When Bi solute in TiC (No. 225) (rich limits set by the pure elements or spontaneous vacancies, ignoring other compounds) is calculated with RPBE on r²SCAN geometries (remark: the same calculation in r2SCAN missed its lab check), the equilibrium activation energy Q for diffusion via C vacancies in the Ti-rich limit, measured from its lowest-energy site is 2.72 eV and the equilibrium E$_{a}$ for C-vacancy-assisted diffusion from the ground-state site, C-rich is 3.62 eV.